Calculated properties

1. hexagonal intermetallic BaPd$_2$Au$_3$ (P6/mmm, No. 191): DFT-r2SCAN resistivity times mean free path along worst axis 19.4 ×10⁻¹⁶ Ω m²
2. tetragonal intermetallic ScMgIr$_2$ (P4/mmm, No. 123): DFT-r2SCAN unscreened plasma energy of free electrons 6.77 eV, least unscreened plasma energy over polarisations 6.67 eV, lowest plasmon 14.68 eV, plasmonic quality −ε1/ε2 at 633 nm 0.05, sunlight absorbed by an opaque piece 37 %, daylight through a 10 nm film 25 %